First-principles data

Hf5Fe4Al in P4/mmm
functional: PBEsol
net moment: 0.1 μB/atom

YMn2Ge2 in I4/mmm, (100) surface, t_film = 5.8 Å
functional: PBEsol
net moment: 0.9 μB/atom

TlFeBr3 in Pnma
functional: LDA
net moment: 0.8 μB/atom

BaMnP2S8 in P-3, (10-10) surface, t_film = 10.0 Å
functional: r2SCAN+rVV10
net moment: 0.2 μB/atom

CoNiCu in P4mm
functional: SCAN+rVV10
net moment: 0.8 μB/atom

Sn2MnTe4 in C2/m, (110) surface, t_film = 11.7 Å
functional: LDA
net moment: 0.5 μB/atom

Cu3Au-type MnPd3
functional: LDA
net moment: 1.1 μB/atom

Ir2CoPt in P4mm, (110) surface, 7.6 Å film
functional: vdW-DF2
remark: doubtful
net moment: 0.4 μB/atom